Q: What does DFT (r2SCAN) give for Y4ZnS2 (Cmcm, #63)?
A: The density is 4.76 g cm⁻³, the energy above the convex hull of competing phases is 1 meV/atom, the cohesive energy is 4.84 eV per atom and the Fermi-level density of states is 0.74 per eV per atom.